PBEsol run on CoCrS2Br2, atomically thin sheet, uniaxial strain of +2% parallel to the shortest primitive vector, no Poisson relaxation finished: average nearest-neighbour interatomic distance = 2.317 Å, distance between the outermost atomic planes = 5.689 Å, shortest S–neighbor distance in the first coordination shell = 2.206 Å, distance from sulfur to the furthest atom in its first coordination sphere = 2.393 Å
r2SCAN run on VW4Ge3 (I4/mcm, tetragonal), at the lattice parameters of VW4Si3 finished: average nearest-neighbour interatomic distance = 2.502 Å, average distance from the Ge site to its 10 nearest neighbors = 2.611 Å
r2SCAN run on ZrPt5Ag2 (I4/mmm, tetragonal), at the lattice parameters of ZrPt5Cu2 finished: average nearest-neighbour interatomic distance = 2.716 Å, average distance from the Ag site to its 12 nearest neighbors = 2.769 Å
HSE06 run on YGaCl6 (R-3, rhombohedral), at the lattice parameters of BiGaCl6 finished: average nearest-neighbour interatomic distance = 2.418 Å, average distance from the Y site to its 6 nearest neighbors = 2.659 Å
PBEsol run on Mn2GeSe4 (I-42m, tetragonal), uniaxial strain ∥ [001]: -2.4%, transverse dimensions constant finished: average nearest-neighbour interatomic distance = 2.401 Å, shortest Ge–neighbor distance in the first coordination shell = 2.389 Å, distance from germanium to the furthest atom in its first coordination sphere = 2.389 Å
r2SCAN run on SrYKSe3 (Cmcm), on the lattice of SrYAgSe3 finished: average nearest-neighbour interatomic distance = 2.839 Å, average distance from the K site to its 4 nearest neighbors = 2.794 Å
r2SCAN run on Sc3Pd2GaSn3 (P-6), on the lattice of Sc3Pd2Al3Ga finished: average nearest-neighbour interatomic distance = 2.632 Å, average distance from the Sn site to its 12 nearest neighbors = 2.928 Å
r2SCAN+rVV10 run on AlBNAs (P3m1, trigonal), at the lattice parameters of AlBNP finished: average nearest-neighbour interatomic distance = 1.816 Å, avg. 1NN shell distance (As site) = 2.004 Å
HSE06 run on RuGa2 (Fddd, orthorhombic), at the lattice parameters of FeGa2 finished: average nearest-neighbour interatomic distance = 2.477 Å, average distance from the Ru site to its 10 nearest neighbors = 2.582 Å
r2SCAN+rVV10 run on InCoI3 (C2/m, monoclinic), at the lattice parameters of InMnI3 finished: average nearest-neighbour interatomic distance = 2.731 Å, average distance from the Co site to its 4 nearest neighbors = 2.601 Å
PBEsol run on TiIr2 (I41/amd, tetragonal), at the lattice parameters of TiCo2 finished: average nearest-neighbour interatomic distance = 2.487 Å, average distance from the Ir site to its 12 nearest neighbors = 2.528 Å
r2SCAN run on CsMgAlP2 (C2/m), on the lattice of CsCdAlP2 finished: average nearest-neighbour interatomic distance = 2.698 Å, average distance from the Mg site to its 8 nearest neighbors = 2.812 Å
r2SCAN+D3(BJ) run on NbTe2 (P63/mmc, hexagonal), +2% (0001) biaxial strain, out-of-plane dimension fixed finished: average nearest-neighbour interatomic distance = 2.811 Å, shortest Te–neighbor distance in the first coordination shell = 2.809 Å, distance from tellurium to the furthest atom in its first coordination sphere = 2.814 Å
r2SCAN run on Rb2LaInO4 (P2/m), on the lattice of Rb2LaYO4 finished: average nearest-neighbour interatomic distance = 2.485 Å, average distance from the In site to its 6 nearest neighbors = 2.323 Å
PBEsol run on Ti3Se4 (C2/m, monoclinic), +2.4% shear deformation between [010] and [001] finished: average nearest-neighbour interatomic distance = 2.536 Å, shortest Se–neighbor distance in the first coordination shell = 2.515 Å, distance from selenium to the furthest atom in its first coordination sphere = 2.717 Å
PBEsol run on Ta4RhFe3 (P4/mmm, tetragonal), +1.5% shear deformation between [100] and [001] finished: average nearest-neighbour interatomic distance = 2.621 Å, shortest Fe–neighbor distance in the first coordination shell = 2.604 Å, distance from iron to the furthest atom in its first coordination sphere = 2.702 Å
r2SCAN run on Zr8C4O (P-4m2), +1.5% biaxial strain in the (001) plane, other dimensions held finished: average nearest-neighbour interatomic distance = 2.281 Å, shortest C–neighbor distance in the first coordination shell = 2.203 Å, distance from carbon to the furthest atom in its first coordination sphere = 2.358 Å
r2SCAN run on Ca2PbBiO6 (R3, rhombohedral), -1.5% (10-10) biaxial strain, out-of-plane dimension fixed finished: average nearest-neighbour interatomic distance = 2.184 Å, shortest Pb–neighbor distance in the first coordination shell = 2.148 Å, distance from lead to the furthest atom in its first coordination sphere = 2.257 Å
r2SCAN run on Ta2W3C2N3 (Amm2), -4.5% biaxial strain in the (010) plane, other dimensions held finished: average nearest-neighbour interatomic distance = 2.122 Å, shortest N–neighbor distance in the first coordination shell = 2.106 Å, distance from nitrogen to the furthest atom in its first coordination sphere = 2.156 Å
r2SCAN run on Zr8Au2GaPd (P422, tetragonal), at the lattice parameters of Zr8Cu2GaPd finished: average nearest-neighbour interatomic distance = 2.764 Å, average distance from the Au site to its 10 nearest neighbors = 2.810 Å
PBEsol run on Fe2TlSe3 (Cmcm, orthorhombic), at the lattice parameters of Fe2TlS3 finished: average nearest-neighbour interatomic distance = 2.377 Å, avg. 1NN shell distance (Se site) = 2.228 Å
HSE06 run on AgNa2VSe4 (I-42m, tetragonal), at the lattice parameters of KNa2VSe4 finished: average nearest-neighbour interatomic distance = 2.585 Å, average distance from the Ag site to its 8 nearest neighbors = 3.585 Å
r2SCAN run on Si5S6 (C2/m, monoclinic) (remark: doubtful) finished: average nearest-neighbour interatomic distance = 2.346 Å, shortest Si–neighbor distance in the first coordination shell = 2.332 Å, distance from silicon to the furthest atom in its first coordination sphere = 2.793 Å
r2SCAN run on In6GaAs6Sb (R3m, rhombohedral), +3.6% (0001) biaxial strain, out-of-plane dimension fixed finished: average nearest-neighbour interatomic distance = 2.677 Å, shortest In–neighbor distance in the first coordination shell = 2.666 Å, distance from indium to the furthest atom in its first coordination sphere = 2.803 Å
r2SCAN run on ScMn2In4 (I4/mmm) finished: average nearest-neighbour interatomic distance = 2.907 Å, length of lattice vector a = 7.140 Å, c lattice constant = 5.673 Å, average distance from the In site to its 9 nearest neighbors = 2.946 Å
r2SCAN run on NiIn5 (I4/mcm), +1.5% biaxial strain in the (001) plane, other dimensions held finished: average nearest-neighbour interatomic distance = 2.855 Å, shortest Ni–neighbor distance in the first coordination shell = 2.706 Å, distance from nickel to the furthest atom in its first coordination sphere = 2.930 Å
HSE06 run on MgZnCo4S8 (F-43m), -3% biaxial strain in the (111) plane, other dimensions held finished: average nearest-neighbour interatomic distance = 2.234 Å, shortest S–neighbor distance in the first coordination shell = 2.207 Å, distance from sulfur to the furthest atom in its first coordination sphere = 2.327 Å
PBEsol run on Ba3Cu2P4 (C2/m, monoclinic), at the lattice parameters of Ba3Ag2P4 finished: average nearest-neighbour interatomic distance = 2.606 Å, average distance from the Cu site to its 3 nearest neighbors = 2.366 Å
HSE06 run on RuIn3 (P42/mnm, tetragonal), uniaxial strain ∥ [100]: -2.4%, transverse dimensions constant finished: average nearest-neighbour interatomic distance = 2.636 Å, shortest In–neighbor distance in the first coordination shell = 2.604 Å, distance from indium to the furthest atom in its first coordination sphere = 2.784 Å
r2SCAN run on Mg3YLu2Co2Au (Amm2, orthorhombic), at the lattice parameters of Mg3YLu2Ir2Au finished: average nearest-neighbour interatomic distance = 2.793 Å, average distance from the Co site to its 9 nearest neighbors = 2.895 Å
PBEsol run on Ag2TiSe3 (Cmc21, orthorhombic), at the lattice parameters of Ag2SnSe3 finished: average nearest-neighbour interatomic distance = 2.489 Å, average distance from the Ti site to its 4 nearest neighbors = 2.441 Å
PBEsol run on CoPt3 (C2/m, monoclinic), up-down-up-down spin configuration finished: average nearest-neighbour interatomic distance = 2.613 Å